At the r²SCAN level, the (11-20) face of NiTeSe in P3m1 (7.4 Å thick film) shows a work function Φ of 4.9 eV.

At the PBEsol level, the (010) face of ordered Hf0.5Ti0.5Si in P2_1/m (5.5 Å thick film) shows a work function Φ of 4.0 eV.

At the PBE level, the (11-20) face of ordered Hg0.5Cd0.5 in R-3m (7.1 Å thick film) shows a work function Φ of 4.1 eV.

According to rSCAN, the (100) face of WNbSi4 in C2/m (12.1 Å thick film) has a work function Φ of 4.4 eV.